atomic N adsorbed on bare θ-TaN(0001), ending in Ta, adsorbate density 1.12 nm^-2 | RPBE (remark: the surface is metastable, as it has a lower form) | shortest N(adsorbate)-Ta(surface) bond length 2.04 angstrom
HNMe2 adsorbed on bare Ta(110), not dissociated, surface concentration 0.81E14 cm-2 | vdW-DF2 | shortest N(adsorbate)-Ta(surface) bond length 2.44 angstrom